Ag3CdPt6 [Pm], (010) in-plane biaxial strain of +0.75% by PET-OMAD-S (machine-learned potential) => volume 16 Å³/atom
AlPtTa [F-43m] by PBEsol => lowest optical phonon at the zone centre (negative if imaginary) 182.2 cm⁻¹, birefringence (extraordinary less ordinary index) 0.000
WCrCl4F2 [P-1] by HSE06 => net magnetic moment 0.2 μB/atom
SnPd5Y [P4/mmm] by PBEsol => elastic constant C33 190.4 GPa, elastic constant C44 69.10 GPa, Poisson's ratio (Hill average) 0.339, longitudinal speed of sound in a polycrystal 4.604 km/s, transverse speed of sound in a polycrystal 2.272 km/s, elastic Debye temperature 292.3 K
SnIrTe4 [C2/m], uniaxially strained by +3% along [001] by r2SCAN+SOC => density of states within about 0.2 eV of the Fermi level 0.386 states/eV per atom
ordered Ta0.5Nb1.5Ru [Amm2] by PBEsol => volume 16 Å³/atom
ordered Zn0.5Cd0.25Hg0.25S0.75Se0.25 [Pm] by r2SCAN => volume 23 Å³/atom
HfZrB2 [P4/mmm] by LDA (remark: without LO-TO splitting) => highest zone-center phonon frequency 565 cm-1